First-principles data

| compound | space group | system | functional | remark | result |
|---|---|---|---|---|---|
| Nb6Cr5Ni | Immm | -3.6% uniaxial strain along [001], other dimensions held | r²SCAN | - | average nearest-neighbor distance 2.594 Å; minimum first-shell distance around Ni 2.630 Å; longest Ni bond length in the first coordination shell 2.691 Å |
| Nb3Cr | P4/mmm | - | optB88-vdW | doubtful: it includes the strain energy of another functional's geometry | formation energy 0.1 eV/atom |
| Sb4GaP3As2 | Cm | - | HSE06 | - | calculated energy band gap 0.0 eV |
| NbVB6 | Cm | - | LDA | doubtful: it includes the strain energy of another functional's geometry | formation energy -0.5 eV/atom |
| CsZnBiBr6 | P-31c | - | PBEsol | - | calculated energy band gap 3.4 eV |
| RhPd3 | Pmmn | - | MACE-MPA-0 (machine-learned potential) | - | mean atomic volume 15 Å³ per atom |
| InGa2TeSe2 | - | 2D sheet, +3% uniaxial strain in its plane, at right angles to a shortest lattice vector | WC | doubtful | electron affinity (EA) 4.1 eV |
| C10H14FeN4O12 | P-1 | - | HSE06 | - | largest local spin magnetic moment μ_spin 3.608 μ_B |
| Nb2MoO8 | Cmm2 | +2% biaxial strain in the (001) plane | WC | - | orientationally averaged effective hole mass (harmonic average) 2.365 m_e; energy relative to the unstrained structure 16.46 meV/atom; mean in-plane stress (negative in compression) 9.232 GPa |
| AgCd2GaS4 | Pm | - | MS-PBEl | - | formation energy -0.4 eV/atom |
| Co4Ga3Al | R-3m | - | r²SCAN | - | formation energy -0.3 eV/atom |
| SrGeCl6 | Fm-3m | - | PBEsol+D3(BJ)-ATM | - | arithmetic mean of the Voigt and Reuss shear moduli 8.61 GPa; polycrystalline Young's modulus (Hill) 23.41 GPa; stiffness matrix element C11 73.62 GPa; stiffness matrix element C12 4.79 GPa; stiffness matrix element C44 1.56 GPa |
| Pb2SnSSe2 | Imm2 | - | PBE0 | - | calculated lowest direct bandgap 0.760 eV |
| BaZn2O3 | Immm | - | r²SCAN | - | orientationally averaged effective hole mass (harmonic average) 0.939 m_e; arithmetic mean of the Voigt and Reuss shear moduli 55.72 GPa; polycrystalline Young's modulus (Hill) 146.0 GPa; VRH Poisson's ratio 0.310; longitudinal sound speed in the polycrystalline material 5.542 km/s |
| AgHF2 | P63/mmc | +1.6% biaxial strain in the (0001) plane | MS1 | - | mean atomic volume 15 Å³ per atom |
| CsNa2Bi | R3m | - | vdW-DF3-opt1 | - | density of states N(E) averaged over approximately EF ± 0.2 eV 0.229 states/eV per atom; average electron speed at the Fermi level 1.549 10⁵ m/s |
| Fe6AlGe | P-6m2 | spins ferromagnetic | WC | - | density of states N(E) averaged over approximately EF ± 0.2 eV 0.770 states/eV per atom; degree of spin polarisation around EF -8.24 %; largest local spin magnetic moment μ_spin 2.066 μ_B |
| Mg2TiO4 | Imma | at 4 GPa | GAM | - | calculated energy band gap 3.3 eV |
| NiZrGeAs | P4/nmm | +1.5% shear strain between [110] and [001] | r²SCAN | - | density of states N(E) averaged over approximately EF ± 0.2 eV 0.597 states/eV per atom; degree of spin polarisation around EF -53.49 %; largest local spin magnetic moment μ_spin 0.271 μ_B |
| Au6ZnGa | P-6m2 | - | HSE06 | - | calculated energy band gap 0.0 eV |
| SrMg2Hg6 | Immm | - | PBEsol | - | mean atomic volume 24 Å³ per atom |
| Ca2Pd3AgIn4 | P-4m2 | - | PBEsol | - | formation energy -0.5 eV/atom |
| LaBi | P4/mmm | - | PBEsol+D3 | - | mean atomic volume 30 Å³ per atom |
| NpNi2Pb2 | I4/mmm | - | PBEsol+SOC | - | density of states N(E) averaged over approximately EF ± 0.4 eV 1.784 states/eV per atom; largest local spin magnetic moment μ_spin 3.586 μ_B; maximum absolute m_orb over all atomic sites 3.934 μ_B |
| W3S2Se2Te2 | P3m1 | at 0.5 GPa | r2SCAN+rVV10 | - | me* 0.58 m_e |
| Sr3Al2In4 | C2/m | - | HSEsol | - | mean atomic volume 28 Å³ per atom |
| BrF5 | Cmc21 | - | rev-vdW-DF2 | - | me* 1.70 m_e |
| Y2CF2 | P-3m1 | - | SevenNet-0 (machine-learned potential) | - | arithmetic mean of the Voigt and Reuss shear moduli 43.73 GPa; polycrystalline Young's modulus (Hill) 117.3 GPa; stiffness matrix element C11 212.1 GPa; stiffness matrix element C12 122.0 GPa; stiffness matrix element C13 100.5 GPa; stiffness matrix element C33 118.8 GPa |
| Co4SnGe | Pmc21 | - | WC | - | total magnetic moment per atom 0.4 μ_B/atom |
| cubic SrTaO3 | - | - | r²SCAN | - | density of states N(E) averaged over approximately EF ± 0.2 eV 0.228 states/eV per atom |
| TaNb3Ni8Cu4 | Fmm2 | at 10 GPa | r²SCAN | - | longest Ni bond length in the first coordination shell 2.609 Å; relative change in volume ΔV/V0 -4.138 % |
| Fe2Mo | P63/mmc | -0.75% biaxial strain in the (11-20) plane | MACE-MPA-0 (machine-learned potential) | - | mean atomic volume 12 Å³ per atom |